Au4InBi (space group R3), +3% uniaxial deformation along [0001]
functional: PET-MAD-S 1.6 (machine-learned potential)
lowest q = 0 optical phonon frequency ν_opt (minus sign if imaginary): -27.02 cm-1

hexagonal CdTe (space group P63mc), +0.5% uniaxial deformation along [1-100]
functional: DFT-LDA
reciprocal of the direction-averaged inverse hole effective mass: 0.154 mₑ
E_strained − E_unstrained: 0.110 meV/atom
applied uniaxial stress (σ > 0 for tension): 0.215 GPa
experiment: unstrained CdTe (F-43m): hole mass = 0.72 m_e

ScInN2 (space group R-3m)
functional: DFT-LDA
mean electronic dielectric constant ε_∞: 9.418

tetragonal BaTiO3, biaxial ε_∥ = -1%, (100) plane
functional: GW (G0W0@PBE)
computed band gap E_g: 3.35 eV
experiment: BaTiO3 (P4mm): band gap = 3.1 eV (undoped, approximate)

FePtNi (space group P3m1)
functional: PET-OMat-S (machine-learned potential)
bulk modulus K: 194 GPa

FeCo2Ni4Au (space group Pmm2)
functional: r2SCAN meta-GGA
net magnetization: 1.15 μB per atom

Ge2SSe (space group Pmn21)
functional: DFT-LDA
bulk modulus K: 43 GPa

InTlNSb (space group P3m1)
functional: GGA-PBEsol
Fermi-level density of states: 0.433 states/eV per atom